DFT results

| Formula | Space group | System | Functional | Remark | Result |
|---|---|---|---|---|---|
| 4H-carborundum | P6_3mc, no. 186 | titanium-fluorine pair (Ti_Si–F_C), in its lowest form at each charge | r²SCAN | not checked against measurements | lowest principal value of the force dipole tensor at defect charge q = +1, Fermi level at the top of the valence band (positive when it dilates the crystal) 1.9 eV; P2 (principal elastic dipole components ordered P1 ≤ P2 ≤ P3, positive = expansive), q = +1, EF = E_VBM 9.2 eV; maximum eigenvalue of the elastic dipole tensor Pij for q = +1 and EF = E_VBM (positive = expansive) 21.1 eV |
| zinc-blende GaAs | F-43m | As on Ga's site next to Cu on Ga's site, in its lowest form at each charge | HSE | - | lowest principal value of the force dipole tensor at defect charge q = -1, Fermi level at the top of the valence band (positive when it dilates the crystal) -0.6 eV; P2 (principal elastic dipole components ordered P1 ≤ P2 ≤ P3, positive = expansive), q = -1, EF = E_VBM 1.5 eV; maximum eigenvalue of the elastic dipole tensor Pij for q = -1 and EF = E_VBM (positive = expansive) 1.8 eV |
| ZrSiO4 | I41/amd | P on Si's site next to a vacancy of Zr, in its lowest form at each charge | r²SCAN | not checked against measurements | lowest principal value of the force dipole tensor at defect charge q = -1, Fermi level at the top of the valence band (positive when it dilates the crystal) -4.8 eV; P2 (principal elastic dipole components ordered P1 ≤ P2 ≤ P3, positive = expansive), q = -1, EF = E_VBM 6.3 eV; maximum eigenvalue of the elastic dipole tensor Pij for q = -1 and EF = E_VBM (positive = expansive) 11.5 eV |
| rhombohedral lanthanum aluminium oxide | R-3c, no. 167 | vacancy-fluorine pair (v_O–F_O), in the lowest form on its migration path | r²SCAN | rough, as the host's stress is far from linear; the pair may not be bound; a rival form or path lies close; not checked against measurements | lowest principal value of the force dipole tensor at defect charge q = +3, Fermi level at the top of the valence band (positive when it dilates the crystal) 0.1 eV; P2 (principal elastic dipole components ordered P1 ≤ P2 ≤ P3, positive = expansive), q = +3, EF = E_VBM 1.5 eV; maximum eigenvalue of the elastic dipole tensor Pij for q = +3 and EF = E_VBM (positive = expansive) 4.8 eV |